TiV4Si3 (I4/mcm), +1.5% biaxial strain in the (001) plane | r2SCAN meta-GGA | calculated band gap: 0.00 eV